Calculated properties

Within transition-state theory on rev-vdW-DF2//r²SCAN+rVV10, the reaction MoF6 → MoF5* + F* at a full inhibitor layer of (dimethylamino)trimethylsilane (bound by SiMe3(NMe2) + H* → SiC3H9* + C2H7N; 2.7 per nm²) on amorphous Al2O3 surface with an OH density of 7.2 nm⁻² (cell footprint 1.11 nm², gas pressure set to 10 Pa) (remark: not checked against measurements; one patch of a glass that a learned potential made; the slab has a lower form; with estimated vibrations) is found to have a common logarithm of the forward reaction rate coefficient (per second, from the adsorbed state) at 400 °C of -8.2. Within transition-state theory on optB88-vdW//r²SCAN+rVV10, the reaction [C6H17N2Si]* + HfI4 → I* + [C6H17N2Si]HfI3* at a full inhibitor layer of bis(dimethylamino)dimethylsilane (bound by SiMe2(NMe2)2 → SiC6H17N2* + ½ H2; 1.9 per nm²) on pristine Ru(0001) (cell footprint 1.57 nm², gas pressure set to 10 Pa) (remark: not checked against measurements; a higher saddle may lie on the way; an unconfirmed saddle; with estimated vibrations) is found to have a common logarithm of the forward reaction rate coefficient (per second, from the adsorbed state) at 250 °C of 7.0. Within transition-state theory on rev-vdW-DF2//r²SCAN+rVV10, the reaction N-[C3H7Cl2Si]* + Hf(NMe2)4 → N-Hf(NMe2)3* + [C3H7Cl2Si]NMe2 (Hf(NMe2)4 = tetrakis(dimethylamido)hafnium) at a full inhibitor layer of trichloro(propyl)silane (bound by Si(nPr)Cl3 + H* → SiC3H7Cl2* + HCl; 2.6 per nm²) on amorphous Si3N4 surface with 4.3 NH2 nm⁻² and 4.3 NH nm⁻² (cell footprint 1.16 nm², gas pressure set to 10 Pa) (remark: not checked against measurements; from a constrained structure, not a true saddle; its edge-sharing tetrahedra may be unusually reactive; one patch of a glass that a learned potential made; the slab has a lower form; with estimated vibrations) is found to have a common logarithm of the forward reaction rate coefficient (per second, from the adsorbed state) at 250 °C of -45.7. Within transition-state theory on optB88-vdW//r²SCAN+rVV10, the reaction O-[C4H12NSi]* + MoO2Cl2 → O-MoOCl2(O[C4H12NSi])* at a full inhibitor layer of bis(dimethylamino)dimethylsilane (bound by SiMe2(NMe2)2 + H* → SiC4H12N* + C2H7N; 2.1 per nm²) on amorphous SiO2 surface with an OH density of 4.1 nm⁻² (cell footprint 1.45 nm², gas pressure set to 10 Pa) (remark: not checked against measurements; one patch of a glass that a learned potential made; the slab has a lower form; with estimated vibrations) is found to have a common logarithm of the forward reaction rate coefficient (per second, from the adsorbed state) at 400 °C of -1.3. Within transition-state theory on rev-vdW-DF2//r²SCAN+rVV10, the reaction Si(nBu)(OH)3 → Si(nBu)(OH)2* + OH* (Si(nBu)(OH)3 = butyltrihydroxysilane) on pristine Mo(110) (cell footprint 1.12 nm², gas pressure set to 10 Pa) (remark: this method missed its lab check on sticking probabilities) is found to have a common logarithm of the forward reaction rate coefficient (per second, from the adsorbed state) at 250 °C of 11.6. Within transition-state theory on rev-vdW-DF2//r²SCAN+rVV10, the reaction O-H* + Ru(dmbd)(CO)3 → O-Ru(CO)3(dmbd·H)* (Ru(dmbd)(CO)3 = tricarbonyl(2,3-dimethylbutadiene)ruthenium) on OH-terminated wz-CoO(0001), 5.7 bridge-bonded OH per nm², a model for cobalt's native oxide (cell footprint 1.40 nm², gas pressure set to 10 Pa) (remark: this method missed its lab check on sticking probabilities; a lower path may exist; this method nearly closes the oxide's gap; with estimated vibrations) is found to have a common logarithm of the forward reaction rate coefficient (per second, from the adsorbed state) at 250 °C of -2.9. The reaction Si-H* + PH3 → Si-PH2* + H2 on hydrogen-passivated Si0.5Ge0.5(100)-(2×1) surface with a single H on every dimer atom (cell footprint 1.22 nm², gas pressure set to 10 Pa) was studied in transition-state theory on HSE06-D3(BJ)//r²SCAN+rVV10 (remark: r2SCAN+rVV10 missed its lab check on sticking probabilities; one random arrangement of the alloy; with estimated vibrations), where its common logarithm of the forward reaction rate coefficient (per second, from the adsorbed state) at 250 °C equals -8.8. Within transition-state theory on rev-vdW-DF2//r²SCAN+rVV10, the reaction [C4H7O]* + Ru(EtCp)2 → EtCp* + [C4H7O]Ru(EtCp)* (Ru(EtCp)2 = bis(ethylcyclopentadienyl)ruthenium) at a full inhibitor layer of butanal (bound by butanal → C4H7O* + ½ H2; 5.6 per nm²), less one molecule per cell, on bare TiN(100) (1.78 nm² cell, gas at 10 Pa) (remark: not checked against measurements; from a constrained structure, not a true saddle; with estimated vibrations) is found to have a common logarithm of the forward reaction rate coefficient (per second, from the adsorbed state) at 250 °C of -29.2. The reaction O-H* + HfCpCl3 → O-Hf(C5H5)Cl2* + HCl (HfCpCl3 = trichloro(cyclopentadienyl)hafnium) on amorphous HfO2 with 6.7 OH per nm² (1.19 nm² cell, gas at 10 Pa) was studied in transition-state theory on rev-vdW-DF2//r²SCAN+rVV10 (remark: this method missed its lab check on sticking probabilities; from a constrained structure, not a true saddle; one patch of a glass that a learned potential made; with estimated vibrations), where its common logarithm of the forward reaction rate coefficient (per second, from the adsorbed state) at 250 °C equals 3.6. Within transition-state theory on rev-vdW-DF2//r²SCAN+rVV10, the reaction Hf(NMe2)4 → Hf(NMe2)3* + NMe2* (Hf(NMe2)4 = tetrakis(dimethylamido)hafnium) at a full inhibitor layer of butyl(dimethylamino)dimethylsilane (bound by SiMe2(nBu)(NMe2) → SiC8H20N* + ½ H2; 1.3 per nm²) on pristine Cu(111) (cell footprint 1.48 nm², gas pressure set to 10 Pa) (remark: not checked against measurements; an unconfirmed saddle; the inhibitors move aside, over an unknown barrier; with estimated vibrations) is found to have a common logarithm of the forward reaction rate coefficient (per second, from the adsorbed state) at 250 °C of -2.1. The reaction MoOF4 → MoOF3* + F* on Cu2O(100) slab with 5.6 bridge-bonded OH per nm² (native Cu oxide model) (cell footprint 1.43 nm², gas pressure set to 10 Pa) was studied in transition-state theory on HSE06-D3(BJ)//r²SCAN+rVV10 (remark: r2SCAN+rVV10 missed its lab check on sticking probabilities; a lower path may exist; an electron probably moves on adsorption; with estimated vibrations), where its common logarithm of the forward reaction rate coefficient (per second, from the adsorbed state) at 250 °C equals 2.9. Within transition-state theory on rev-vdW-DF2//r²SCAN+rVV10, the reaction Hf(NMe2)4 → C8H23HfN4* + H* (by C-H scission; Hf(NMe2)4 = tetrakis(dimethylamido)hafnium) at a full inhibitor layer of butylphosphonic acid (bound by BuPO3H2 → PC4H10O3* + H*; 3.8 per nm²), less one molecule per cell, on clean C54-TiSi2(001) (cell footprint 1.57 nm², gas pressure set to 10 Pa) (remark: not checked against measurements; the slab has a lower form; with estimated vibrations) is found to have a common logarithm of the forward reaction rate coefficient (per second, from the adsorbed state) at 250 °C of -2.5. The reaction PhPO3H2 → C6H6O3P* + H* (by O-H scission; PhPO3H2 = phenylphosphonic acid) on pristine W(110) (cell footprint 1.13 nm², gas pressure set to 10 Pa) was studied in transition-state theory on rev-vdW-DF2//r²SCAN+rVV10 (remark: this method missed its lab check on sticking probabilities), where its common logarithm of the forward reaction rate coefficient (per second, from the adsorbed state) at 250 °C equals 13.0, its log10 kr (reverse reaction, kr in s⁻¹) at 250 °C equals -4.1 and its log10 of the reaction probability per surface collision at 250 °C equals 0.0. Within transition-state theory on ωB97M-V//r²SCAN+rVV10, the reaction H2 → H* + H* on native oxide of tungsten, modeled as amorphous WO3 with 4.1 OH per nm² (cell footprint 1.46 nm², gas pressure set to 10 Pa) (remark: r2SCAN+rVV10 missed its lab check on barriers; one patch of a glass that a learned potential made; with estimated vibrations) is found to have a common logarithm of the forward reaction rate coefficient (per second, from the adsorbed state) at 250 °C of -5.7. The reaction Ru(EtCp)* + H2 → RuH(EtCp)* + H* (with that H on an atom that held the fragment) on hydroxylated monoclinic ZrO2(-111), with 4.5 bridging OH per nm², carrying the product of O-H* + Ru(EtCp)2 → O-Ru(EtCp)* + EtCpH (1.33 nm² cell, gas at 10 Pa) was studied in transition-state theory on optB88-vdW//r²SCAN+rVV10 (remark: not checked against measurements; the precursor's own reaction is doubtful), where its common logarithm of the forward reaction rate coefficient (per second, from the adsorbed state) at 250 °C equals 7.7. Within transition-state theory on rev-vdW-DF2//r²SCAN+rVV10, the reaction Ru(tmm)(CO)3 → Ru(tmm)(CO)2* + CO (Ru(tmm)(CO)3 = tricarbonyl(trimethylenemethane)ruthenium) at a full inhibitor layer of butanethiol (bound by BuSH + OH* → C4H9S* + H2O; 5.2 per nm²) on amorphous InGaZnO4 with 6.9 OH per nm² (1.16 nm² cell, gas at 10 Pa) (remark: not checked against measurements; from a constrained structure, not a true saddle; one patch of a glass that a learned potential made; the slab has a lower form; with estimated vibrations) is found to have a common logarithm of the forward reaction rate coefficient (per second, from the adsorbed state) at 250 °C of -45.7.